DFT results

With PBE0@PBE, we obtain for sodium nitrite in Imm2 a computed band gap of 5.2 eV. Experiment gives it an optical gap of 3.14 eV (single crystal, 298 K, approximate, optical absorption edge).